compound  case  functional  remark  result
silicon  W_i center, charge +1, spin 1/2, about C3v symmetry, nucleus: Si with 4 Si at 2.34 to 2.38 Å and 1 W at 2.50 Å, 2.5 Å from the atom with the most spin  DD-PBE0 on HSE06 geometries  sensitive to the k-mesh; rough, as it's sensitive to the k-mesh; the isotropic part lacks core polarization  ²⁹Si Fermi contact term 27.3 MHz; silicon-29 dipolar hyperfine coupling constant (A∥ − A_iso)/2 -1.16 MHz
interstitial H near the interface of monoclinic HfO2(001) on amorphous SiO2  0.6 Å into the monoclinic HfO2 from interface 2, bonded to 1 O at charge +2, bonded to 1 Hf + 1 Si at charge -1  HSE06  one site in one model; this method missed its lab check  isotropic part of the 17O hyperfine tensor at the atom with the largest spin, charge state +2 -36.9 MHz
a Ga dangling bond (backed by three N) near the interface of SiO2 on the polar faces of Al0.25Ga0.75N  0.6 Å into the Al0.25Ga0.75N from interface 1, the metal face, (0001), of Al0.25Ga0.75N against SiO2, total charge 0, reaction: among the atoms of Ga• + HF, a step that breaks O-H and forms O-H  r2SCAN+rVV10 + transition-state theory with a kT/h prefactor  one path at one site in one model; a more direct path may be much lower; more than one step, with one saddle converged; not checked against measurements  log10 of the reverse-reaction rate per second with zero-point vibrational energy correction, 125 °C 8.5; log10 of the reverse-reaction rate per second with zero-point vibrational energy correction, 400 °C 10.5
gaseous SnEt3Cl  name: chlorotriethyltin  ωB97X-D3(BJ)  -  distance from the tin centre to a ligand carbon atom 2.129 angstrom; distance between Sn and Cl 2.356 angstrom; smallest carbon–tin–carbon angle 114 deg; maximum bond angle θ(C-Sn-C) 115 deg; C–Sn–Cl valence angle 104 deg